Calculated properties

Q: What does HSE06 on r²SCAN geometries give for 1.3×10²¹ cm⁻³ Se-doped SiC (polytype 4H, P63mc, C-site dopant fraction 2.78%) (neutral periodic dopants at a hexagonal site (4 Si neighbours), undoped r2SCAN lattice, m site symmetry, no spin-orbit) (remark: not checked against measurements; another form is close in energy, and other methods may prefer it; one dopant per cell can't show mixed charge states)?
A: The number of free carriers per dopant in the host's bands is 0.00.

Q: What does LAK on r²SCAN geometries give for 3C-SiC (F-43m) with O on 3.12% of the Si sites (1.5×10²¹ cm⁻³) (periodic array of neutral dopants, at the undoped r2SCAN lattice, site symmetry mm2, no spin-orbit coupling) (remark: not checked against measurements; one dopant per cell can't show mixed charge states)?
A: The number of free carriers per dopant in the host's bands is 0.00.

Task: estimate the TASK on r²SCAN+rVV10 geometries result for 2H-WSe2 (space group P63/mmc) doped with 2.0×10²¹ cm⁻³ oxygen occupying 6.25% of the selenium sites (ordered uncharged dopants in a bulk layered crystal, r2SCAN+rVV10-optimized lattice of the undoped material, spin-orbit effects ignored) (remark: not checked against measurements).
Answer: number of free carriers per dopant in the host's bands 0.00

Task: estimate the r²SCAN result for 3C-SiC (space group F-43m) doped with 3.0×10²¹ cm⁻³ Ti occupying 6.25% of the Si sites (periodic neutral impurities, r2SCAN lattice of the undoped host, spin-orbit coupling neglected) (remark: not checked against measurements).
Answer: number of free carriers per dopant in the host's bands 0.00

Task: estimate the LAK on r²SCAN geometries result for GaAlAs2 in the P-4m2 structure with 3.12% substitution of As by O (6.8×10²⁰ cm⁻³) (ordered alloy, neutral dopants (periodic supercell), pristine r2SCAN lattice, site symmetry Cs, spin-orbit coupling excluded) (remark: not checked against measurements; another form is close in energy, and other methods may prefer it; one dopant per cell can't show mixed charge states).
Answer: number of free carriers per dopant in the host's bands 0.00

Q: What does r²SCAN on r²SCAN+rVV10 geometries give for 2H-MoSe2 (P63/mmc) with Te on 6.25% of the Se sites (2.0×10²¹ cm⁻³) (bulk layered crystal, periodic array of neutral dopants, at the undoped r2SCAN+rVV10 lattice, no spin-orbit coupling) (remark: not checked against measurements)?
A: The number of free carriers per dopant in the host's bands is 0.00.

Q: What does TASK on r²SCAN+rVV10 geometries give for 2H-MoTe2 (P63/mmc) with F on 1% of the Te sites (2.6×10²⁰ cm⁻³) (bulk layered crystal, periodic array of neutral dopants, at the undoped r2SCAN+rVV10 lattice, site symmetry m, no spin-orbit coupling) (remark: not checked against measurements; another form is close in energy, and other methods may prefer it; one dopant per cell can't show mixed charge states)?
A: The number of free carriers per dopant in the host's bands is 0.00.

Task: estimate the r²SCAN on r²SCAN+rVV10 geometries result for 2H-MoS2 (P63/mmc) with F on 6.25% of the S sites (2.3×10²¹ cm⁻³) (bulk layered crystal, periodic array of neutral dopants, at the undoped r2SCAN+rVV10 lattice, site symmetry m, no spin-orbit coupling) (remark: not checked against measurements; another form is close in energy, and other methods may prefer it; one dopant per cell can't show mixed charge states).
Answer: number of free carriers per dopant in the host's bands 0.00

Q: What does LAK on r²SCAN+rVV10 geometries give for 2H-MoS2 (P63/mmc) with Se on 2.08% of the S sites (7.7×10²⁰ cm⁻³) (bulk layered crystal, periodic array of neutral dopants, at the undoped r2SCAN+rVV10 lattice, no spin-orbit coupling) (remark: not checked against measurements)?
A: The number of free carriers per dopant in the host's bands is 0.00.

Task: estimate the r²SCAN result for 4H-SiC (P63mc) with Mg on 2.78% of the Si sites (1.3×10²¹ cm⁻³) (periodic array of neutral dopants, site beside 4 C (quasi-cubic), at the undoped r2SCAN lattice, site symmetry 3m, no spin-orbit coupling) (remark: not checked against measurements; another form is close in energy, and other methods may prefer it; one dopant per cell can't show mixed charge states).
Answer: number of free carriers per dopant in the host's bands 0.00